First-principles data

Formula; Symmetry; Case; Functional; Remark; Result
the reaction CH3C(C)CHC(C)CH2* → CH3C(C)CHC(C)CH* + H* on Ru(0001); -; -; optB88-vdW//rev-vdW-DF2; not checked against measurements; reaction energy E_rxn, non-interacting separate adsorbates 0.30 eV
interstitial O2 in amorphous In-Zn-O (In:Zn = 1:2); -; at a site beside a void where it rests at charge 0 as a triplet O2 molecule, with O bonded to In at 2.38 Å, and O bonded to In at 2.57 Å; HSE06; "a learned potential made the glass; not checked against measurements, and a related check on crystals missed; one site in one model"; "(−2/0) CTL below the CBM 0.46 eV; (−1/0) CTL below the CBM 0.94 eV; (−2/−1) CTL below the CBM -0.02 eV"
appearance of Cl⁺ from gaseous SiCl3(NH3) under electron impact (co-products: SiCl2(NH3) + 2 e⁻); -; -; CCSD(T)//ωB97X-D3(BJ); not checked against measurements; 0 K thermochemical limit for the reaction 15.10 eV
Hf2Zn; I4/mmm; -; r²SCAN + Boltzmann transport with electron-phonon scattering; this method missed its lab check; "electron-phonon resistivity at 295 K along [100] 26.9 μΩ cm; ρ_c(295 K), phonon-limited 49.5 μΩ cm; phonon-limited ρ (295 K, from direction-averaged σ) 31.7 μΩ cm; phonon-limited electron mean free path at 295 K, calculated as ρλ divided by the phonon-limited resistivity 4.04 nm"